When RhNaS2 [R-3m, No. 166] is calculated with HISS, the lowest zone-centre optic mode frequency (negative when imaginary) is 127.4 cm⁻¹.
We ran PET-OMAD-S (machine-learned potential) on GaRh2Ba [R-3m, No. 166] and found that its c44 is 14.16 GPa and its polycrystalline Poisson's ratio ν (Hill average) is 0.282.
We ran EAM (force field) on AlNi6Zr [P4/mmm, No. 123] (P = 4 GPa) and found that its lowest zone-centre optic mode frequency (negative when imaginary) is 123.9 cm⁻¹.
We ran PET-OMat-S (machine-learned potential) on Y2B [R-3m, No. 166] (lattice fixed to that of Y2C) and found that its lowest zone-centre optic mode frequency (negative when imaginary) is 111.8 cm⁻¹.
When InSb (indium monoantimonide) [R-3m, No. 166] is calculated with HISS, the DOS within ~0.2 eV of EF is 0.528 states/eV per atom and the Fermi velocity averaged over the Fermi surface is 10.89 10⁵ m/s.
When BiSbGeO5 [Cm] is calculated with r2SCAN+D3(BJ), the one-third of the trace of the high-frequency dielectric tensor is 4.709 and the n∞ (orientational average) is 2.170.
We ran evGW0@r2SCAN on HfZrRh2P2 [R3m] and found that its calculated bandgap energy is 1.63 eV.
When TiVW6 [P4/mmm] is calculated with GGA-PBEsol, the shear modulus (VRH average) is 111.3 GPa, the Hill Young's modulus EH is 294.9 GPa, the c11 is 427.9 GPa, the c12 is 224.3 GPa, the c13 is 193.3 GPa and the c33 is 444.5 GPa.
When W6SiAs [Pm-3, No. 200] is calculated with LAK, the DOS within ~0.2 eV of EF is 0.475 states/eV per atom.
When CuCrSe2 (copper chromium diselenide) [R3m, No. 160] (P = 10 GPa) is calculated with LDA, the magnetic moment is 0.73 Bohr magnetons per atom.
When Pb3Sn3Se2Te4 [C2/m] is calculated with r²SCAN, the ΔHf is -0.42 eV per atom.
When MoWTaNb [Pmmm, No. 47] is calculated with GGA-PBEsol, the ΔHf is -0.12 eV per atom.